Calculated properties

MgNb2O4 in Pnnm, temperature: 300 / DFT (r2SCAN) / four-phonon scattering fraction for heat-carrying modes at 300 K from the Boltzmann transport equation with r2SCAN: 3 % / phonon MFP at 50% of cumulative κ_L at 300 K from the Boltzmann transport equation with r2SCAN: 40.2 nm
ZnAu2O4 in P21/c, temperature: 300 / DFT (r2SCAN) / four-phonon scattering fraction for heat-carrying modes at 300 K from the Boltzmann transport equation with r2SCAN: 12 % / phonon MFP at 50% of cumulative κ_L at 300 K from the Boltzmann transport equation with r2SCAN: 47.1 nm
cubic perovskite CsCaF3 in Pm-3m, temperature: 300 / DFT (r2SCAN) / four-phonon scattering fraction for heat-carrying modes at 300 K from the Boltzmann transport equation with r2SCAN: 17 % / phonon MFP at 50% of cumulative κ_L at 300 K from the Boltzmann transport equation with r2SCAN: 4.6 nm
AlRhO3 (aluminum rhodium oxide) in P63/mmc, temperature: 300, grain: 20 / DFT (r2SCAN) / four-phonon scattering fraction for heat-carrying modes at 300 K from the Boltzmann transport equation with r2SCAN: 2 % / phonon MFP at 50% of cumulative κ_L at 300 K from the Boltzmann transport equation with r2SCAN: 118.3 nm